Computed values

With the study of a defect (r2SCAN+rVV10, along one configuration coordinate), we obtain for Pb at the As position in As3Ba3OTa (#62) a full width at half-maximum (FWHM) of the defect-related PL band at 300 K of 0.25 eV and a Huang-Rhys factor of the defect of 8.1.
Calculations on the wolfram(321) surface (#223) with r2SCAN yield a specific surface energy of 3.83 J m⁻². Measurements on W (bcc, Im-3m) find a mean surface energy of 2.8 J/m².
With r2SCAN, we obtain for Fe5Co (P-3m1) (elements: metals) a formation energy E_f of the most favorable swap defect between two different elements of -0.08 eV.
Calculations on Er2FeOs3 (#194) with r2SCAN yield an average volume per atom of 17.2 A^3/atom.
With r2SCAN, we obtain for ordered Hf0.125Zr0.875V2O7 (#148) a total magnetic moment per atom of 0.00 Bohr magnetons per atom.
With r2SCAN, we obtain for NaBi3O4Br2 (Amm2) an average volume per atom of 19.7 A^3/atom.
With r2SCAN, we obtain for anti-Ruddlesden-Popper Ca4OSb2 (#139) a theoretical density of 3.90 g/cm^3 and a cohesive energy Ec of 4.18 eV/atom.
With r2SCAN, we obtain for the calcium pyrovanadate(110) surface (#12) (against: GaN) an ionisation energy I at the semilocal level of 7.22 eV and a CBM depth below vacuum (semi-local functional) of 3.50 eV.